Calculated properties

DFT (r2SCAN) predicts that amorphous HfO2 with one added In atom (charge +3, mean over cells' lowest sites) (remark: a learned potential made the glass) has a Q_B(In) of 1.96 e and a N↑ − N↓ of 0.0 μ_B.
DFT (PBEsol) gives a single Ge adatom on Pd(100) (remark: not checked against measurements) an adsorption energy relative to the free atom (negative = bound) of -6.420 eV.
RPBE//rev-vdW-DF2 predicts that the reaction Ni(CH2CHCH2)(Cp)* → Ni(CH2CHCH)(Cp)* + H* on Ni-terminated δ-Ni2Si(100) (axes b < a < c) precovered with 4.8 I per nm² (1.05 nm² cell) (remark: the barrier may be too high, as the path starts above the reactants' lowest state; the layer rearranges into a higher form than its reference, and a lower one may exist; the reactant is unbound in this method, so this means little) has a forward barrier E_a,fwd, referenced to the adsorbed reactant of 1.98 eV.
HSE06 on r2SCAN geometries predicts that an O atom (bonded to 1 Ga and 2 Zn at 1.82 to 1.92 Å) in non-crystalline In–Ga–Zn oxide with [In]:[Ga]:[Zn] = 2:1:3 (defect-free, quenched sample 7) (remark: such values missed their lab check; a learned potential made the glass) has a ¹⁷O C_Q of -3.29 MHz.
optB88-vdW//rev-vdW-DF2 gives CHCC* on Ir(100) (remark: the same calculation in rev-vdW-DF2 missed its lab check) a formation energy with CH4(g) and H2(g) as reference states of 3.83 eV.
G0W0@ωB97X-D3(BJ)//ωB97X-D3(BJ) gives gaseous WF5Cl (name: chloropentafluorotungsten) (remark: not checked against measurements) a binding energy of occupied level 13 counted down from the HOMO, degenerate levels counted once of 37.2 eV and a binding energy of occupied level 14 counted down from the HOMO, degenerate levels counted once of 38.1 eV.
r2SCAN+rVV10 with HSE06 band edges gives platinum in an interstitial position (Pt_i) in monoclinic arsenic triselenide (in the growth that favours it most, with chemical potentials relative to the elements of -1.24 eV for Pt) (remark: a lower state may be missing; the defect may not keep this charge in a larger cell; not checked against measurements) a formation energy E_f of the defect with charge +3 for a Fermi level at the top of the valence band of 0.55 eV and a formation energy E_f of the defect with charge -3 for a Fermi level at the top of the valence band of 7.83 eV.
r2SCAN+rVV10 predicts that a neutral Al atom on C's site in H-covered diamond(110) (1.07 nm² cell) has a Bader atomic charge of Al in layer 1 of 2.35 e, a Bader partial charge on aluminum in the 3rd atomic layer of 2.41 e, a Bader charge of Al in layer 4 of 2.41 e, a Bader charge of the Al atom in the fifth atomic layer of 2.41 e and a Bader charge of the Al atom (in the top atomic layer, without that site's H) of 2.23 e.